Calculated properties

compound & space group & method & remark & result \\
\hline
Ag$_3$AsO$_4$ & R3c & DFT-r2SCAN & signs depend on the cell's orientation & piezoelectric polarisation per unit strain, e$_{15}$ -0.07 C/m2; piezoelectric polarisation per unit strain, e$_{22}$ -0.27 C/m2; piezoelectric polarisation per unit strain, e$_{31}$ -0.02 C/m2; piezoelectric polarisation per unit strain, e$_{33}$ 0.15 C/m2 \\
MgSrBaSi$_2$O$_7$ & P2$_1$ & DFT-r2SCAN & signs depend on the cell's orientation & piezoelectric polarisation per unit strain, e$_{14}$ -0.16 C/m2; piezoelectric polarisation per unit strain, e$_{16}$ -0.06 C/m2; piezoelectric polarisation per unit strain, e$_{21}$ -0.18 C/m2; piezoelectric polarisation per unit strain, e$_{22}$ -0.17 C/m2; piezoelectric polarisation per unit strain, e$_{23}$ -0.01 C/m2; piezoelectric polarisation per unit strain, e$_{25}$ 0.05 C/m2 \\